DFT results

gas-phase reaction MoOF4 + HOSiH2OSiH2OH → Mo(OSiH2OSiH2OH)(OH)F4, second reactant: a molecular model of a pair of neighbouring silanols; surface modeled: silica by ωB97X-D3(BJ) => new Mo–O bond length in the product 1.83 Å, Mayer bond order between the newly bonded Mo and O atoms in the product 1.02, H-O distance (shorter new bond in the product) 0.97 Å, H-O Mayer bond order (shorter new bond in the product) 0.91, H-O distance (longer new bond in the product) 1.00 Å, H-O Mayer bond order (longer new bond in the product) 0.86
gaseous MoO(Me-amd)2⁻, doublet, anion of: bis(N,N'-dimethylacetamidinato)oxomolybdenum by ωB97X-D3(BJ) (remark: the ion is at best metastable) => interatomic distance d(Mo-O) 1.688 Å, shortest central atom–ligand distance d(Mo–N) 2.053 Å, maximum Mo–N distance (central atom to ligand) 2.146 Å, smallest N–Mo–N bond angle 62 deg, maximum N–Mo–N valence angle 129 deg, smallest N–Mo–O bond angle 112 deg
first transition state in the aqueous cleavage of the Mo-O bond of MoO2(OH)-OMoO2OH (a cluster model of MoO3) by HF2⁻ with NH4⁺, 3 further explicit waters, etchant at 1 mol/L, its parts already together, a path on which the metal first binds the new group; at this point: Mo-F forms and H transfer by B3LYP-D4/C-PCM => Mo-O bond distance (bond to the leaving group) 1.877 Å, magnitude of the imaginary vibrational frequency 63 cm⁻¹, internuclear distance of the nascent Mo–F bond 2.667 Å, attack angle relative to the bond to the leaving group 73 deg
gas-phase reaction Mo(N(CH3)2)4 + SiH3OH → Mo(N(CH3)2)3(OSiH3) + HN(CH3)2, second reactant: a molecular model of a lone silanol, in its smallest model; surface modeled: silica by ωB97X-D3(BJ) => new Mo–O bond length in the first product 1.92 Å, Mo–O Mayer bond order in the first product (new bond) 0.75, charge on Mo in the first product from Hirshfeld population analysis 0.69 e, H–N internuclear separation for the new bond in the second-listed product 1.01 Å, Mayer bond index for the H-N bond formed in the second product 0.98